Computed values

[r²SCAN] monoclinic FeCoB2 (iron cobalt boride) (space group P2_1/m): modulus of rigidity = 158 GPa, Young's modulus E = 396 GPa
[r²SCAN] rhombohedral Sc-Pd-Pt compound Sc4PdPt2 (space group R-3m): modulus of rigidity = 45 GPa, Young's modulus E = 120 GPa